bare ruthenium(0001), reaction RuO4 → RuO3* + O* at a full inhibitor layer of acetylacetone (enol) (bound by Hacac → C5H7O2* + ½ H2; 2.5 per nm²), less one molecule per cell,, slab cell with a surface area of 1.57 nm²
functional: optB88-vdW//r2SCAN+rVV10
remark: not checked against measurements
ΔE‡ relative to the separated reactants: -4.35 eV
change in transition-state energy due to the inhibitor (inhibited − uninhibited, most favorable site on each): 0.21 eV